PET-OMAD-S (machine-learned potential) run on Al₃Ga₂NP₄ (space group Cm), -1.5% biaxial strain parallel to (100) finished: volume = 17.5 Å³ per atom
DFT (PBEsol) run on LiGa2 (space group P6/mmm) finished: bulk modulus = 50 GPa